Formula  Space group  System  Functional  Remark  Isotropic hyperfine coupling constant a_iso for ¹¹⁵In [MHz]  ¹¹⁵In dipolar hyperfine coupling T (A∥ = A_iso + 2T) [MHz]
bixbyite In2O3  Ia-3  interstitial O, charge +1, spin 1/2, about C1 symmetry, nucleus: In with 6 O at 2.08 to 2.21 Å, 3.15 Å from the atom with the most spin  DD-PBE0 on HSE06 geometries  the isotropic part lacks core polarization  -25.7  -0.36
InGaZnO4  P2/m  indium-site vacancy (V_{In}), Ga and Zn ordered in rows, charge -1, spin 1, on the In site with 6 O at a mean 2.19 Å, about C2h symmetry, nucleus: In with 6 O at 2.12 to 2.28 Å, 3.98 Å from the atom with the most spin, mean of 2 alike  HSE06 hybrid DFT  this charge is never the stable one; the isotropic part lacks core polarization  -2.95  -0.13
InP  -  indium-site vacancy (V_{In}), charge -1, spin 1, about C2v symmetry, nucleus: In with 4 P at 2.53 to 2.59 Å, 4.86 Å from the atom with the most spin, mean of 4 alike  PBEsol on HSE06 geometries  a lower, rearranged state exists; the ground state is unsure; the isotropic part lacks core polarization  11.3  2.53
Si  -  indium–vacancy pair (In_{Si}–V_{Si}), charge 0, spin 1/2, about C2h symmetry, nucleus: In with 6 Si at 2.85 to 2.87 Å, part of the defect, 2.85 Å from the atom with the most spin  HSE06 hybrid DFT  sensitive to the k-mesh; the isotropic part lacks core polarization  -379  -4.40